Calculated properties

We ran r²SCAN+rVV10 on tetragonal AsSb (space group P4/mmm) (remark: doubtful) and found that its mean Fermi velocity is 14.60 10⁵ m/s.

When monoclinic Mg2CdZnO4 (space group C2/m) (+1% isotropic strain within the (100) plane) is calculated with PBEsol, the lattice constant a is 10.64 Å, the lattice constant b is 6.267 Å, the lattice constant c is 7.650 Å, the density is 5.672 g/cm³, the mean distance to the nearest neighbour is 2.153 Å and the shortest distance from Mg to its first shell of neighbours is 2.174 Å.